Computed values

amorphous LaAlO3, reaction Al-O + H2 → Al-H + H-O of one molecule with one Al-O bond, at one 1.78 Å bond picked for a low transition state, with the attacked Al bonded to 4 O, and the leaving O to 3 Al and 1 La at angles of 91°, 92° and 175° to the bond, with the molecule beside it, before it reacts / r2SCAN+rVV10 (remark: a learned potential made the glass) / Al(attacked)–O(leaving) distance: 1.78 angstrom / Al(attacked)–H(attacking, from the molecule) distance: 3.21 angstrom / attacking hydrogen–transferred hydrogen separation: 0.75 angstrom / internuclear distance r from the migrating H to the leaving-group O: 2.88 angstrom